1. Mg6TiO8 (Fm-3m), +0.75% uniaxial strain along [001]: DSH calculated smallest direct gap 7.753 eV
2. Li₂O₃Sn (Cmmm, #65): DFT (r2SCAN) calculated smallest direct gap 3.392 eV
3. AlBN₂ (R3m, #160), under 15 GPa: hybrid DFT (HSE06) calculated smallest direct gap 5.183 eV
4. C₅Si₄Zr (I4̄, #82): WC calculated smallest direct gap 1.947 eV
5. Al₄As₄GaP (R3m, #160): DFT (r2SCAN) calculated smallest direct gap 1.914 eV
6. BeLiSb (F4̄3m, #216): DFT (PBEsol) calculated smallest direct gap 1.938 eV
7. BiCaMgSbSr (Cmc2₁, #36): hybrid DFT (HSE06) calculated smallest direct gap 1.180 eV
8. AlAsInSb (Pmm2, #25), under 0.5 GPa: DFT (PBEsol) calculated smallest direct gap 0.216 eV
9. MgS₃Zn₂ (I4̄m2, #119): GW (G0W0@r2SCAN) calculated smallest direct gap 3.974 eV
10. tetragonal S₂Si, +0.8% isotropic strain within the (001) plane: vdW-DF3-opt1 calculated smallest direct gap 3.292 eV
11. ScMoN3 (Ama2), +3% biaxial strain in the (100) plane: DFT (r2SCAN) calculated smallest direct gap 1.600 eV
12. Au₂SSe₃SiSr (P1, #1): hybrid DFT (HSE06) calculated smallest direct gap 2.654 eV, directional harmonic mean hole mass ⟨1/m_h*⟩⁻¹ 0.599 m_0
13. CsNaH2I4 (I422): TPSSh calculated smallest direct gap 3.879 eV
14. CFO₃RbSr (P6̄m2, #187): HSE06@PBE calculated smallest direct gap 5.993 eV
15. LiPSr (P6̄m2, #187): sX-LDA calculated smallest direct gap 1.329 eV
16. AlCd₂CuS₄ (I4̄, #82): DFT (r2SCAN) calculated smallest direct gap 1.328 eV
17. rock-salt OSr: DFT (LDA) calculated smallest direct gap 3.167 eV [experimental value: smallest direct gap 5.79 eV (NaCl structure, 2 K, at X)]
18. BeS₂ (Pa3̄, #205): hybrid DFT (HSE06) calculated smallest direct gap 2.615 eV
19. SnGeSe4 (C2/m), -0.75% biaxial strain in the (100) plane: HSE06+D3(BJ) calculated smallest direct gap 1.028 eV
20. BiCsLi₄RbSb (Pmm2, #25): MN15 calculated smallest direct gap 1.816 eV
21. CuLaO₂ (P6₃/mmc, #194), +1% isotropic strain within the (0001) plane: TM calculated smallest direct gap 2.346 eV
22. Si₅Sn (I4̄m2, #119), uniaxial [001] strain of +3%, laterally clamped: DFT (r2SCAN) calculated smallest direct gap 0.617 eV
23. Mg₅O₆Zn (R32, #155), +0.5% isotropic strain within the (0001) plane: OFR2 calculated smallest direct gap 2.812 eV
24. F₂HNa₃ (P3̄m1, #164): B1WC calculated smallest direct gap 6.459 eV